r2SCAN gives CsAtO3 (space group R3m) a Cs 5p orbital occupancy per atom of 6.0, a centroid of the occupied Cs 5p PDOS (E_VBM = 0) of -6.19 eV, an At 6p orbital occupancy per atom of 2.1, a centroid of the occupied At 6p PDOS (E_VBM = 0) of -4.56 eV, an O 2p orbital occupancy per atom of 5.0 and a centroid of the occupied O 2p PDOS (E_VBM = 0) of -1.78 eV.

r2SCAN predicts that AlNiTa2 (space group P4mm) has a Ta 5d orbital occupancy per atom of 4.1, a mean energy of the filled tantalum 5d states measured from the Fermi level of -2.15 eV, a Ni 3d orbital occupancy per atom of 8.9, a mean energy of the filled nickel 3d states measured from the Fermi level of -2.41 eV, an Al 3p orbital occupancy per atom of 2.4 and a mean energy of the filled aluminum 3p states measured from the Fermi level of -3.99 eV.